VSiO3 (space group R-3, No. 148) | HSE06 | theoretical min. direct gap 4.77 eV
Rb4I3Br (space group R-3m, No. 166) | the RPA on the volume (on PBEsol's orbitals) | volume in the random-phase approximation 40.09 Å³ per atom
VBr3 (space group P-31m, No. 162) | r2SCAN+rVV10 | calculated density 4.39 g/cc | E_compound − E_competing phases -46 meV per atom | atomization energy per atom 3.51 eV/atom [expt.: VBr3 (R-3): density = 4.2 g/cm³ (293 K, pyknometry), cohesive energy = 3.36 eV per atom (heats of formation)]
TiPdBe (space group Pnma, No. 62) | r²SCAN | magnetic moment per atom 0.15 μ_B/atom
LiCuCr2O4 (space group P-3m1, No. 164) | r2SCAN+U | calculated density 5.06 g/cc | E_compound − E_competing phases 2 meV per atom
FeH(OH)F2·H2O (space group Cm, No. 8) | r2SCAN+rVV10 | theoretical band gap 2.01 eV
PrFeCo4 (space group P-6m2, No. 187) | r²SCAN | calculated density 8.15 g/cc | E_compound − E_competing phases 75 meV per atom | electronic density of states at the Fermi level N(E_F) 0.67 per eV per atom
CsTiCl3 (space group P63/mmc, No. 194) | r²SCAN | calculated density 3.37 g/cc | E_compound − E_competing phases -49 meV per atom | atomization energy per atom 3.93 eV/atom
NaLiSiF6 (space group P-31c, No. 163) | PBE | cell volume per atom 12.0 Å³ per atom
LaBr2F (space group P63/mmc, No. 194) | r2SCAN+rVV10 | cell volume per atom 26.7 Å³ per atom
RbMnSbSe3 (space group Cmc21, No. 36) | r2SCAN+rVV10 | E_form -0.82 eV/atom
AlN2Cl3 (space group P63mc, No. 186) | r2SCAN+D4 | calculated density 1.77 g/cc | E_compound − E_competing phases 88 meV per atom